Calculated properties

Q: What does r2SCAN+U+rVV10 give for C6H14Cr3N2O10 in #2?
A: The calculated band gap Eg is 2.5 eV.

Task: estimate the DFT-HSE06 result for AgCuAsO4 in #82.
Answer: calculated band gap Eg 2.8 eV